{"compound": "V_O–2F complex near the HfSiO4/Si(001) interface", "system": "0.4 Å deep in a-HfSiO4 from interface 1 (top (001) surface of Si)", "method": "r2SCAN", "remark": "one site in one model; not checked against measurements", "binding energy (positive if bound) relative to 2 separate atoms of interstitial F 6.8 Å into the amorphous HfSiO4 (Fermi level at the VBM of Si) [eV]": 1.15, "binding energy (positive if bound) relative to 2 separate atoms of interstitial F 6.8 Å into the amorphous HfSiO4 (Fermi level at mid-gap of Si) [eV]": 0.39, "binding energy (positive if bound) relative to 2 separate atoms of interstitial F 6.8 Å into the amorphous HfSiO4 (Fermi level at the CBM of Si) [eV]": -0.37}